Simulation summary

Calculations on HfNI (R-3m) with r2SCAN, of the electrons alone yield a refractive index anisotropy (Δn) of 0.255 and a real part of the refractive index of 2.494. Calculations on WNSCl (No. 5) with r2SCAN+rVV10 yield a formation energy of -0.44 eV/atom. With r2SCAN+rVV10, we obtain for CuZnS2 (No. 164) a magnetic moment per atom of 0.00 Bohr magnetons per atom. With DFT-HSE06, we obtain for yttrium amide (No. 161) a theoretical direct gap Eg^dir of 4.03 eV. Calculations on LiCuGeS3 (Cmc21) with DFT-r2SCAN yield a calculated density of 3.44 g/cm3, an energy above the convex hull of competing phases of 22 meV per atom and a cohesion energy of 3.74 eV/atom. Calculations on LiSn2P2 (No. 166) with isotropic Eliashberg theory in r2SCAN yield an isotropic Eliashberg Tc of 2.7 K. With r2SCAN+rVV10, we obtain for KNb(BO3)2 (No. 148) a calculated density of 3.40 g/cm3, an energy above the convex hull of competing phases of 31 meV per atom and a cohesion energy of 6.45 eV/atom. With DD-r2SCANH with spin-orbit coupling, we obtain for gallium phosphide a theoretical E_gap of 2.33 eV. Measurements on it find a band gap of 2.26 eV (approximate). Calculations on YCoB2 (Pnma) with DFT-r2SCAN yield a spin polarization of the current (negative for minority spin) of 0.0 %, a minimum plasma frequency over all directions of 1.31 eV, a maximum directional plasma frequency ωp,max of 1.47 eV, a ρ × λ of 54.3 10⁻¹⁶ Ω m², a ρλ along the best axis of 48.8 10⁻¹⁶ Ω m² and a resistivity–mean free path product along the least favorable axis of 58.3 10⁻¹⁶ Ω m². With r2SCAN, of the electrons alone, at long wavelengths, we obtain for zirconium tetrachloride (No. 65) a refractive index anisotropy (Δn) of 0.232 and a real part of the refractive index of 1.852. With DFT-r2SCAN, we obtain for LiSc2Ir (No. 225) a formation energy of -0.69 eV/atom. Calculations on Pb4Ta5Te2Se8 (No. 160) with r2SCAN+rVV10 (remark: the magnetic order is undecided) yield a maximum atomic magnetic moment μ_max of 0.07 μ_B, a Js of 0.00 T, a modulus of the electron spin polarization P(EF) of 0.0 % and an energy of the lowest non-ferromagnetic order relative to the ferromagnetic state of 2 meV per magnetic atom. With DFT-r2SCAN, we obtain for CaRhSi (No. 62) a calculated density of 5.28 g/cm3, an energy above the convex hull of competing phases of 57 meV per atom, a cohesion energy of 4.91 eV/atom and a D(EF) of 0.43 per eV per atom. Calculations on zinc-blende sodium chloride with DFT-r2SCAN yield a high-frequency dielectric constant ε∞ of 2.05. Experiment gives NaCl (Fm-3m) an electronic permittivity of 2.328. With DFT-r2SCAN, we obtain for LiSbTe2 (No. 227) an average volume per atom of 28.6 Å^3/atom. With DFT-r2SCAN, we obtain for Si5N7 (No. 2) a calculated density of 3.24 g/cm3, an energy above the convex hull of competing phases of 43 meV per atom and a cohesion energy of 5.94 eV/atom. Calculations on Au4Zn3Bi2 (I4/mmm) with r2SCAN+rVV10 yield a spin polarization of the current (negative for minority spin) of 0.0 %, a root-mean-square Fermi speed ⟨v_F²⟩^(1/2) of 9.34 10⁵ m/s, a minimum plasma frequency over all directions of 4.23 eV, a ρ × λ of 16.8 10⁻¹⁶ Ω m², a ρλ along the best axis of 14.3 10⁻¹⁶ Ω m² and a resistivity–mean free path product along the least favorable axis of 25.9 10⁻¹⁶ Ω m². With DFT-r2SCAN, we obtain for platinum monoboride (No. 194) a formation energy of -0.14 eV/atom. With r2SCAN+rVV10, we obtain for KCu2TaSe4 (Ama2) an electron effective mass of 1.61 mₑ. With r2SCAN+D4, we obtain for AsTe2O6F (Pmn21) an average volume per atom of 15.3 Å^3/atom. With r2SCAN+rVV10, we obtain for HfMoAs4 (Cm) a calculated density of 8.75 g/cm3, an energy above the convex hull of competing phases of 37 meV per atom, a cohesion energy of 4.70 eV/atom and a D(EF) of 0.02 per eV per atom. Calculations on GaBF4 (No. 60) with G0W0 with the Bethe-Salpeter equation (from r2SCAN) (remark: estimated for the indirect exciton, with the direct one at 7.37 eV) yield a theoretical optical energy gap from BSE on top of G0W0 of 7.23 eV. Calculations on cadmium zirconate (No. 62) with derived from perturbation theory for the dielectric response (r2SCAN) yield a highest principal index of refraction of 2.22 and a largest principal component of the Born dynamical charge on zirconium of 6.18 e. With Boltzmann transport with scattering in proportion to the density of states (r2SCAN's bands fitted to HSE06's, without spin-orbit coupling), we obtain for Na2PtH4 (No. 139) (temperature: 600, bands: hse06, doping: 21) a S (p-type, 10²¹ cm⁻³, 600 K, 1/τ ∝ DOS) of 156 μV/K.